DFT results

When L12 RhMn₃ (Pm3̄m) is calculated with r2SCAN, the mean phonon frequency ⟨ω⟩ for Mn atoms is 190 cm^-1 and the mean phonon frequency ⟨ω⟩ for Rh atoms is 147 cm^-1.

When Zr2FePdSb2 (I-42d) is calculated with r2SCAN, the mean phonon frequency ⟨ω⟩ for Zr atoms is 174 cm^-1, the mean phonon frequency ⟨ω⟩ for Fe atoms is 220 cm^-1, the mean phonon frequency ⟨ω⟩ for Pd atoms is 154 cm^-1 and the mean phonon frequency ⟨ω⟩ for Sb atoms is 149 cm^-1.

When KCrO2 (R-3m) is calculated with r²SCAN+U, the mean phonon frequency ⟨ω⟩ for K atoms is 179 cm^-1, the mean phonon frequency ⟨ω⟩ for Cr atoms is 305 cm^-1 and the mean phonon frequency ⟨ω⟩ for O atoms is 443 cm^-1.

We ran r²SCAN+rVV10 on Sc₅Sb₄Te (I4/m) and found that its mean phonon frequency ⟨ω⟩ for Sc atoms is 182 cm^-1, its mean phonon frequency ⟨ω⟩ for Sb atoms is 123 cm^-1 and its mean phonon frequency ⟨ω⟩ for Te atoms is 111 cm^-1.

We ran r2SCAN on lanthanum oxysulphate (La₂O₂(SO₄)) (C2/c) and found that its mean phonon frequency ⟨ω⟩ for La atoms is 138 cm^-1, its mean phonon frequency ⟨ω⟩ for S atoms is 682 cm^-1 and its mean phonon frequency ⟨ω⟩ for O atoms is 454 cm^-1.

We ran r²SCAN+rVV10 on PtNi₂S₆ (C2/m) and found that its mean phonon frequency ⟨ω⟩ for Ni atoms is 259 cm^-1, its mean phonon frequency ⟨ω⟩ for Pt atoms is 153 cm^-1 and its mean phonon frequency ⟨ω⟩ for S atoms is 278 cm^-1.

We ran r²SCAN+rVV10 on WV₃Se₈ (Cm) and found that its first moment of the normalized phonon density of states is 191 cm^-1, its T_D derived from the average phonon frequency is 367 K, its maximum phonon gap is 11 cm^-1, its vibrational zero-point energy is 35.5 meV/atom and its c_V(298 K) is 0.285 J/g·K.

When CoMn₂Ge (Imm2) is calculated with r2SCAN, the mean phonon frequency ⟨ω⟩ for Mn atoms is 192 cm^-1, the mean phonon frequency ⟨ω⟩ for Co atoms is 170 cm^-1 and the mean phonon frequency ⟨ω⟩ for Ge atoms is 162 cm^-1.

When Ru₂MgO₆ (P3̄1m) is calculated with r2SCAN, the mean phonon frequency ⟨ω⟩ for Mg atoms is 260 cm^-1, the mean phonon frequency ⟨ω⟩ for Ru atoms is 222 cm^-1 and the mean phonon frequency ⟨ω⟩ for O atoms is 449 cm^-1.

When CrBiSe₃ (P2₁/m) is calculated with r²SCAN+rVV10, the first moment of the normalized phonon density of states is 141 cm^-1, the T_D derived from the average phonon frequency is 271 K, the maximum phonon gap is 11 cm^-1, the vibrational zero-point energy is 26.2 meV/atom and the c_V(298 K) is 0.239 J/g·K.

When dicopper tin trisulfide (Cu₂SnS₃) (Cmc2₁) is calculated with r2SCAN, the mean phonon frequency ⟨ω⟩ for Cu atoms is 113 cm^-1, the mean phonon frequency ⟨ω⟩ for Sn atoms is 133 cm^-1 and the mean phonon frequency ⟨ω⟩ for S atoms is 256 cm^-1.

We ran r²SCAN+U on CaNiRuO6 (C2) and found that its mean phonon frequency ⟨ω⟩ for Ca atoms is 185 cm^-1, its mean phonon frequency ⟨ω⟩ for Ni atoms is 347 cm^-1, its mean phonon frequency ⟨ω⟩ for Ru atoms is 233 cm^-1 and its mean phonon frequency ⟨ω⟩ for O atoms is 438 cm^-1.

When NbS₂F₂ (P1̄) is calculated with r²SCAN+rVV10, the mean phonon frequency ⟨ω⟩ for Nb atoms is 256 cm^-1, the mean phonon frequency ⟨ω⟩ for S atoms is 292 cm^-1 and the mean phonon frequency ⟨ω⟩ for F atoms is 322 cm^-1.

We ran r2SCAN on ZrHfN₂ (P6₃/mmc) and found that its first moment of the normalized phonon density of states is 353 cm^-1, its T_D derived from the average phonon frequency is 676 K, its maximum phonon gap is 183 cm^-1, its vibrational zero-point energy is 65.6 meV/atom and its c_V(298 K) is 0.257 J/g·K.

We ran r²SCAN+U on platinum cobalt oxide (CoPtO₂) (R3̄m) and found that its first moment of the normalized phonon density of states is 430 cm^-1, its T_D derived from the average phonon frequency is 824 K, its maximum phonon gap is 72 cm^-1, its vibrational zero-point energy is 79.9 meV/atom and its c_V(298 K) is 0.240 J/g·K.

We ran r2SCAN on Cd₂OSe (I4̄2d) and found that its mean phonon frequency ⟨ω⟩ for Cd atoms is 107 cm^-1, its mean phonon frequency ⟨ω⟩ for O atoms is 382 cm^-1 and its mean phonon frequency ⟨ω⟩ for Se atoms is 145 cm^-1.

When CrInO₃ (R3̄) is calculated with r²SCAN+U, the mean phonon frequency ⟨ω⟩ for In atoms is 176 cm^-1, the mean phonon frequency ⟨ω⟩ for Cr atoms is 317 cm^-1 and the mean phonon frequency ⟨ω⟩ for O atoms is 460 cm^-1.

When BaGeIrO₆ (P312) is calculated with r2SCAN, the mean phonon frequency ⟨ω⟩ for Ba atoms is 92 cm^-1, the mean phonon frequency ⟨ω⟩ for Ge atoms is 257 cm^-1, the mean phonon frequency ⟨ω⟩ for Ir atoms is 199 cm^-1 and the mean phonon frequency ⟨ω⟩ for O atoms is 457 cm^-1.

We ran r²SCAN+rVV10 on TiInCoS₃ (P2₁/m) and found that its mean phonon frequency ⟨ω⟩ for Co atoms is 178 cm^-1, its mean phonon frequency ⟨ω⟩ for In atoms is 56 cm^-1, its mean phonon frequency ⟨ω⟩ for Ti atoms is 232 cm^-1 and its mean phonon frequency ⟨ω⟩ for S atoms is 251 cm^-1.

When YLa₃Rb₄S₈ (R3̄m) is calculated with r²SCAN+rVV10, the mean phonon frequency ⟨ω⟩ for Rb atoms is 81 cm^-1, the mean phonon frequency ⟨ω⟩ for La atoms is 114 cm^-1, the mean phonon frequency ⟨ω⟩ for Y atoms is 138 cm^-1 and the mean phonon frequency ⟨ω⟩ for S atoms is 201 cm^-1.

When VInF₃ (Pm3̄m) is calculated with r²SCAN+U, the mean phonon frequency ⟨ω⟩ for In atoms is 51 cm^-1, the mean phonon frequency ⟨ω⟩ for V atoms is 253 cm^-1 and the mean phonon frequency ⟨ω⟩ for F atoms is 222 cm^-1.

When Ir₃Ba₄O₁₀ (P2₁/c) is calculated with r2SCAN, the mean phonon frequency ⟨ω⟩ for Ba atoms is 97 cm^-1, the mean phonon frequency ⟨ω⟩ for Ir atoms is 180 cm^-1 and the mean phonon frequency ⟨ω⟩ for O atoms is 393 cm^-1.

When CoNb2S6 (P-1) is calculated with r²SCAN+rVV10, the first moment of the normalized phonon density of states is 250 cm^-1, the T_D derived from the average phonon frequency is 479 K, the maximum phonon gap is 0 cm^-1, the vibrational zero-point energy is 46.5 meV/atom and the c_V(298 K) is 0.449 J/g·K.

When CrSbO₅ (C2/c) is calculated with r²SCAN+U, the mean phonon frequency ⟨ω⟩ for Cr atoms is 405 cm^-1, the mean phonon frequency ⟨ω⟩ for Sb atoms is 219 cm^-1 and the mean phonon frequency ⟨ω⟩ for O atoms is 449 cm^-1.

We ran r²SCAN+U on CrCa₂O₄Cl (Pbcm) and found that its mean phonon frequency ⟨ω⟩ for Ca atoms is 194 cm^-1, its mean phonon frequency ⟨ω⟩ for Cr atoms is 397 cm^-1, its mean phonon frequency ⟨ω⟩ for Cl atoms is 150 cm^-1 and its mean phonon frequency ⟨ω⟩ for O atoms is 429 cm^-1.

We ran r2SCAN on NiAs-type nickel bismuthide and found that its mean phonon frequency ⟨ω⟩ for Ni atoms is 147 cm^-1 and its mean phonon frequency ⟨ω⟩ for Bi atoms is 88 cm^-1.

When NdCsO₂ (P6₃/mmc) is calculated with r2SCAN, the mean phonon frequency ⟨ω⟩ for Cs atoms is 79 cm^-1, the mean phonon frequency ⟨ω⟩ for Nd atoms is 134 cm^-1 and the mean phonon frequency ⟨ω⟩ for O atoms is 313 cm^-1.

We ran r2SCAN on Cu₂SrGeS₄ (C2) and found that its mean phonon frequency ⟨ω⟩ for Sr atoms is 96 cm^-1, its mean phonon frequency ⟨ω⟩ for Cu atoms is 112 cm^-1, its mean phonon frequency ⟨ω⟩ for Ge atoms is 208 cm^-1 and its mean phonon frequency ⟨ω⟩ for S atoms is 249 cm^-1.

When zinc metaarsenite (ZnAs₂O₄) (P4₂/mbc) is calculated with r2SCAN, the mean phonon frequency ⟨ω⟩ for Zn atoms is 176 cm^-1, the mean phonon frequency ⟨ω⟩ for As atoms is 226 cm^-1 and the mean phonon frequency ⟨ω⟩ for O atoms is 425 cm^-1.

We ran r²SCAN+rVV10 on GaHg₂CuTe₄ (I4̄2m) and found that its first moment of the normalized phonon density of states is 107 cm^-1, its T_D derived from the average phonon frequency is 205 K, its maximum phonon gap is 16 cm^-1, its vibrational zero-point energy is 19.9 meV/atom and its c_V(298 K) is 0.186 J/g·K.

We ran r2SCAN on β-carborundum and found that its mean phonon frequency ⟨ω⟩ for Si atoms is 470 cm^-1 and its mean phonon frequency ⟨ω⟩ for C atoms is 735 cm^-1.

We ran r2SCAN on IrLa₂LiO₆ (P2₁/c) and found that its mean phonon frequency ⟨ω⟩ for Li atoms is 342 cm^-1, its mean phonon frequency ⟨ω⟩ for La atoms is 122 cm^-1, its mean phonon frequency ⟨ω⟩ for Ir atoms is 192 cm^-1 and its mean phonon frequency ⟨ω⟩ for O atoms is 398 cm^-1.